Calculated properties

## wurtzite gallium mononitride (No. 186), Mn on the Ga site next to interstitial F, charge +2, spin 1/2, about Cs symmetry, nucleus: Mn with 4 N at 1.56 to 1.90 Å, part of the defect and with the most spin
r2SCAN on HSE06 geometries results
remark: transition-metal guests' couplings missed their lab check; may be spin-contaminated; the orbital term is left out, and may be large
isotropic ⁵⁵Mn HFC a_iso: -32.3 MHz
axial hyperfine constant b(⁵⁵Mn) (A∥ = A_iso + 2b): -92.1 MHz